The (10-13) surface of GaZnLa (P63/mmc, #194) was studied in r2SCAN meta-GGA, where its work function equals 3.17 eV.
Within r2SCAN+rVV10, Mn2NbS6 (P-31m) is found to have a computed band gap of 0.00 eV.
Rb3As2Cl9 (Pnma, #62) was studied in r2SCAN+rVV10, where its net magnetic moment equals 0.00 μB per atom.
Within r2SCAN+rVV10, OsCd8Hg3Se12 (P1, #1) is found to have a volume of 28.0 Å³ per atom.
GdSI (Pmmn, #59) was studied in r2SCAN+rVV10, where its volume equals 34.9 Å³ per atom.
Within r2SCAN meta-GGA, the (10-1) surface of Ag3MgLi (P21/m, #11) is found to have a surface energy of 0.89 J/m².
Within r2SCAN+U, Ti4Sr3BaO12 (P4/mmm, #123) is found to have a density of 5.35 g/cm³ and an energy above competing phases of 3 meV/atom.
Pb2Ti6O (P-3m1, #164) was studied in r2SCAN meta-GGA (remark: the magnetic order is undecided), where its net magnetic moment equals 0.00 μB per atom.